Computed values

Task: estimate the r2SCAN+rVV10 result for a vertical MoSSe/HfS2 heterostructure of monolayers.
Answer: binding energy 15.7 meV/Å², spacing 3.42 Å and interface dipole -0.0579 eV

Task: estimate the r2SCAN+rVV10 result for Mo0.5W0.5Se2 on GeBi2Te4.
Answer: binding energy 15.6 meV/Å², spacing 3.60 Å and interface dipole 0.000161 eV

Task: estimate the r2SCAN+rVV10 result for a vertical W0.5Mo0.5S2/PtTe2 heterostructure of monolayers.
Answer: binding energy 15.9 meV/Å², spacing 3.57 Å and interface dipole 0.0892 eV

Task: estimate the r2SCAN+rVV10 result for a vertical WSi2N4/InSe heterostructure of monolayers.
Answer: binding energy 15.7 meV/Å², spacing 3.36 Å and interface dipole -0.135 eV

Q: What does r2SCAN+rVV10 give for a vertical HfNBr/InSe heterostructure of monolayers?
A: The binding energy is 12.4 meV/Å², the spacing is 3.50 Å and the interface dipole is -0.107 eV.

Q: What does r2SCAN+rVV10 give for a vertical MgI2/BiTeI heterostructure of monolayers?
A: The binding energy is 9.33 meV/Å², the spacing is 3.78 Å and the interface dipole is -0.0516 eV.

Task: estimate the r2SCAN+rVV10 result for a vertical HfNBr/GaGeTe heterostructure of monolayers.
Answer: binding energy 13.0 meV/Å², spacing 3.65 Å and interface dipole -0.0917 eV

Q: What does r2SCAN+rVV10 give for a vertical CdBr2/GaS heterostructure of monolayers?
A: The binding energy is 10.7 meV/Å², the spacing is 3.54 Å and the interface dipole is -0.0168 eV.

Task: estimate the r2SCAN+rVV10 result for a vertical HfS2/PtSTe heterostructure of monolayers (remark: unreliable, as it has next to no gap).
Answer: binding energy 14.6 meV/Å², spacing 3.56 Å and interface dipole 0.208 eV

Q: What does r2SCAN+rVV10 give for a vertical GeS/PtSSe heterostructure of monolayers?
A: The binding energy is 17.8 meV/Å², the spacing is 3.27 Å and the interface dipole is -0.0542 eV.

Q: What does r2SCAN+rVV10 give for a vertical PbI2/WSeTe heterostructure of monolayers?
A: The binding energy is 11.9 meV/Å², the spacing is 3.85 Å and the interface dipole is -0.0108 eV.

Task: estimate the r2SCAN+rVV10 result for BiTeBr on In2Se3-tet.
Answer: binding energy 10.3 meV/Å², spacing 3.47 Å and interface dipole -0.000967 eV